First-principles data

4H-carborundum, La substitutional on Si (LaSi), Wyckoff site 2a, x = 0, y = 0, z = 0 by r2SCAN with HSE06 band edges -> ZPL of the conduction-band-to-defect transition (initial charge state 0) 1.84 eV, lattice relaxation energy for electron capture by the 0 charge state 0.42 eV, mean phonon energy ħω for electron capture at q = 0 71 meV, lower bound to the Huang-Rhys S factor for electron capture at a centre in charge state 0 6.0, classical energy barrier to non-radiative electron capture by the defect in charge state 0 1.18 eV, Eem (radiative e⁻ capture, initial charge 0) 1.41 eV